Within DD-PBE0 on HSE06 geometries, the O–O complex (Oᵢ–Oᵢ) in monoclinic hafnia in P2₁/c, #14 (charge +1, spin 1/2, about C1 symmetry, nucleus: Hf with 8 O at 2.04 to 2.82 Å, 2.82 Å from the atom with the most spin) (remark: the isotropic part lacks core polarization) is found to have a Hf-177 isotropic HFCC of 5.62 MHz and a dipolar ¹⁷⁷Hf hyperfine coupling constant T (A∥ = a_iso + 2T) of 2.17 MHz.

The Al–vacancy complex (Al_Hf–V_O) in ordered Hf₀.₅Zr₀.₅O₂ in Pc, #7 (polar orthorhombic phase, Hf and Zr in alternate (001) planes, charge +2, spin 1/2, on the O site with 2 Hf and 2 Zr at a mean 2.19 Å, about C1 symmetry, nucleus: Hf with 7 O at 2.05 to 2.29 Å, 3.75 Å from the atom with the most spin) was studied in r²SCAN on HSE06 geometries (remark: the isotropic part lacks core polarization), where its Hf-177 isotropic HFCC equals -7.69 MHz and its dipolar ¹⁷⁷Hf hyperfine coupling constant T (A∥ = a_iso + 2T) equals 0.26 MHz.